DFT results

## low-cristobalite SiO$_{2}$(101) carrying 4.9 single (Q³) SiOH groups per 100 Å², reaction O-BCl(OH)* + H2O → O-B(OH)2* + HCl (co-reactant's ligand exchange; following O-H* + BCl3 → O-BCl2* + HCl and then O-BCl2* + H2O → O-BCl(OH)* + HCl; the grafted B is bonded to one O of the surface), calculated in a cell of 1.63 square nanometers
HSE06-D3(BJ)//r2SCAN+rVV10 results
remark: r2SCAN+rVV10 missed its lab check on barriers
energy barrier relative to the adsorbed reactants: 0.54 eV
energy of the activated complex with the isolated reactants taken as zero: -0.20 eV
transition-state energy relative to the adsorbed products: 0.64 eV
overall kinetic barrier (largest E$_{later}$ − E$_{earlier}$ over all pairs of states, counting desorption): 0.54 eV